First-principles data

compound & case & theory & remark & ¹⁷O C_Q [MHz] \\
\hline
low-density a-InGaZnO4 (ρ = 4.75 g/cm³) & O atom (bonded to 4 Zn; 2.63 Å from the defect) at an O vacancy holding one H (charge -1; as H on metal; the missing O was bonded to 1 In and 2 Ga; nearest metals Ga at 1.6 Å, Ga at 1.8 Å, In at 2.3 Å, Zn at 3.2 Å and Zn at 3.2 Å) & HSE06 on r2SCAN geometries & such values missed their lab check; a learned potential made the glass; metals trap two of the electrons, and in HSE06 such forms are almost never as stable as charge +1 & 3.09 \\